formula & space group & case & method & remark & result \\
\hline
the reaction SiH3N(CH3)2* → SiH2N(CH3)2* + H* on Si-terminated MnP-type RhSi(011) (axes b < a < c) precovered with 12.6 Si per nm² & - & 1.58 nm² cell & RPBE//rev-vdW-DF2 & the search may have missed a lower arrangement of the layer & energy of the transition state relative to the gas-phase reactant 0.81 eV \\
4H-SiC & - & C$_\text{Si}$–C$_\text{i}$ center, 4H polytype, charge +1, spin 1/2, on the quasi-cubic site of Si, about Cs symmetry, nucleus: Si with 4 C at 1.86 to 1.89 Å, 2.6 Å from the atom with the most spin, mean of 2 alike & HSE06 & the isotropic part lacks core polarization & principal ²⁹Si hyperfine value (smallest in size) -49.9 MHz; principal ²⁹Si hyperfine value (middle in size) -50.5 MHz; principal ²⁹Si hyperfine value (largest in size) -59.0 MHz \\
penetration of atomic hydrogen into the silicon-terminated (110) surface of Mo$_3$Si & - & 1.5 H/nm², most stable site at depth ≤ 2.15 Å → most stable site at 2.15–4.3 Å depth & r2SCAN+rVV10 on rescaled rev-vdW-DF2 geometries & not checked against measurements; not the effective barrier, as the route passes a lower minimum that would trap the atom & energy of the saddle point relative to the starting site (without zero-point energy) 0.64 eV \\
HfO$_2$ & Pca2$_1$ & Sc$_\text{Hf}$–Ta$_\text{Hf}$ center, charge -1, spin 1/2, about C1 symmetry, nucleus: Hf with 7 O at 2.04 to 2.23 Å, 3.45 Å from the atom with the most spin & HSE06 & hardly checked against measurements for such a metal; the electron may be partly the host's own; the isotropic part lacks core polarization & isotropic ¹⁷⁷Hf hyperfine coupling a 17.6 MHz; axial ¹⁷⁷Hf hyperfine coupling b (A∥ = a + 2b) -0.38 MHz \\
amorphous HfAl2O5 & - & reaction Hf-O + HBr → Hf-Br + H-O of one molecule with one Hf-O bond, at one 2.11 Å bond picked for a low transition state, with the attacked Hf bonded to 7 O, and the leaving O to 3 Hf and 1 Al at angles of 93°, 105° and 150° to the bond & r2SCAN+rVV10 & a learned potential made the glass & calculated gap of the cell at Γ (before the molecule comes) 4.72 eV \\
clean AlN(10-10) & - & ordered monolayer of the carboxylic acid C3H6O2 (R-COOH → RCOO* + H*, R = ethyl, H* on a surface anion), surface density 4.32 molecules per nm², 2 in each cell & BEEF-vdW on rev-vdW-DF2 geometries & not checked against measurements & reaction energy per molecule (from the uncoated surface and the gas, negative if favourable) -3.95 eV \\
SiI$_2$N(CH$_3$)$_2$_ads → N(CH$_3$)$_2$_ads + SiI$_2$_ads on ScSi(010) (Sc/Si-term., c < a < b) & - & - & harmonic transition-state theory on optB88-vdW//rev-vdW-DF2 & the same calculation in rev-vdW-DF2 missed its lab check on barriers; a reactant or product has no intact minimum; further bonds break past the saddle & log10 of the forward rate constant in s⁻¹ (200 °C) 5.8; log10 of the forward rate constant in s⁻¹ (300 °C) 7.2; log10 of the forward rate constant in s⁻¹ (400 °C) 8.1 \\
bulk ScF$_3$ crystal & Pm-3m & etch reaction ScF3(s) + 2 CH3SH(g) → ScF(SCH3)2(g) + 2 HF(g) & rev-vdW-DF2//r2SCAN+rVV10 & only r2SCAN+rVV10 has a lab check's verdict & overall reaction energy per atom removed 5.13 eV \\